Simulation summary

We ran r²SCAN on AlB6N4P3 (space group R3m) (+1.5% biaxial strain in the (0001) plane) and found that its calculated band gap is 0.25 eV.